DFT results

Ni₅Co₂Mn₂ [C2/m, no. 12] | PBEsol | mean distance from the Mn site to its 12 nearest neighbours: 2.485 Å